We ran PBE+D3(BJ) on Pb2CaI6 (P3m1) ((0001)-plane biaxial strain: +1.5%) and found that its electron effective mass is 0.36 m0.
We ran MS2 on Ag3BiS3 (R3c) and found that its electron effective mass is 0.42 m0.
When Sn4S2TeSe (Pm) is calculated with LDA, the electron effective mass is 0.34 m0.
When LiLa2FeO6 (R-3) ((0001)-plane biaxial strain: -2.4%) is calculated with r2SCAN, the electron effective mass is 1.37 m0.
When Bi2FeAlO6 (Pmm2) ((001)-plane biaxial strain: -1%) is calculated with LDA (remark: not the ground state; doubtful), the electron effective mass is 2.03 m0.
We ran RPBE+U on delafossite CuTaN2 (R-3m) (-1.6% biaxial strain in the (10-10) plane) (remark: doubtful) and found that its electron effective mass is 0.41 m0.
We ran rev-vdW-DF2 on SnSi2O6 (C2) and found that its electron effective mass is 0.55 m0.
When K4BePAs (R3m) is calculated with PBE, the electron effective mass is 0.28 m0.
We ran r2SCAN+D4 on Cd2Zn3Se4Te (Imm2) ((001)-plane biaxial strain: +3%) and found that its electron effective mass is 0.11 m0.
When cristobalite-type BPO4 (I-4) ((001)-plane biaxial strain: +1.6%) is calculated with mBJ, the electron effective mass is 0.70 m0.
When LiPF6 (R-3) (+3% equibiaxial strain in (0001), other strain components zero) is calculated with PBEsol, the electron effective mass is 0.81 m0.
When h-BN (P6_3/mmc) ((0001)-plane biaxial strain: +3%) is calculated with rev-vdW-DF2, the electron effective mass is 0.52 m0.